formula  symmetry  case  theory  remark  true tensile stress (at 22.5% tensile strain) [GPa]  true tensile stress (at 25% tensile strain) [GPa]  true tensile stress (at 27.5% tensile strain) [GPa]  true tensile stress (at 30% tensile strain) [GPa]  true tensile stress (at 32.5% tensile strain) [GPa]  true tensile stress (at 35% tensile strain) [GPa]
zirconium nitride (ZrN)  Fm-3m, #225  [110] tensile deformation with full transverse and shear relaxation  DFT (PBEsol)  past the first instability in r2SCAN  46.5  47.2  48.0  48.8  49.3  49.4